First-principles data

| formula | space group | case | theory | result |
|---|---|---|---|---|
| K<sub>2</sub>MgH<sub>3</sub>F | Immm, no. 71 | at 6 GPa | DFT-r2SCAN | lowest optical phonon frequency at Γ (imaginary shown as negative) 129.3 1/cm; mean clamped-ion dielectric constant 2.707; n<sub>∞</sub> (orientational average) 1.645 |
| Ta<sub>3</sub>W<sub>2</sub>Mo | P4/mmm, no. 123 | - | PET-OMat-S (machine-learned potential) | lowest optical phonon frequency at Γ (imaginary shown as negative) 66.85 1/cm |